Crystal & Symmetry & System & Functional & Result \\
\hline
Al1 Ga3 La4 & Cm, #8 & +2% (001) biaxial strain & DFT (PBEsol) & electronic density of states near the Fermi level (within about 0.2 eV) 1.081 states/eV per atom; E$_{strained}$ − E$_{unstrained}$ 5.865 meV/atom; mean in-plane stress σ$_∥$ (positive = tensile) 1.569 GPa \\
Al1 Ce3 N1 & Pm$\bar{3}$m, #221 & - & PBEsol+SOC & electronic density of states near the Fermi level (within about 0.2 eV) 2.172 states/eV per atom; maximum local spin moment 0.459 μ_B; largest single-atom μ$_{orb}$ (magnitude) 0.245 μ_B \\
Br1 I1 N2 Zn4 & R$\bar{3}$m, #166 & - & DFT-LDA & electronic density of states near the Fermi level (within about 0.2 eV) 0.112 states/eV per atom \\
Ag1 Hf2 W1 & P4/mmm, #123 & - & HISS & electronic density of states near the Fermi level (within about 0.2 eV) 0.594 states/eV per atom; average electron speed at the Fermi level 4.886 10⁵ m/s \\